Calculated properties

HSE06 predicts that near-interfacial O_i defect in an a-ZrO2/a-Al2O3 stack (distance to interface 1 = 2.7 Å, in a-ZrO2, local coordination 1 Al + 1 O at q = +2, 3 Al at q = -2) (remark: one site in one model; a metastable level; includes a wider rearrangement of the stack; the defect moves or rebonds away from this site; not converged with the cell's size; its depth differs with its charge; this method missed its lab check) has a (0/-1) charge transition level above the a-ZrO2 VBM of 2.12 eV, an Ec − E(0/-1), amorphous ZrO2 of 2.94 eV, a (0/-1) charge transition level above the a-Al2O3 VBM of 2.17 eV and an Ec − E(0/-1), amorphous Al2O3 of 3.27 eV.

HISS predicts that oxygen vacancy near the a-ZrO2/a-SiO2 interface (depth in a-ZrO2 = 1.2 Å, relative to interface 1) (remark: one site in one model; the glass itself may hold the carrier; the defect moves or rebonds away from this site; a lower structure may be missing; the same calculation in HSE06 missed its lab check) has a (+2/0) charge transition level above the a-ZrO2 VBM of 4.99 eV.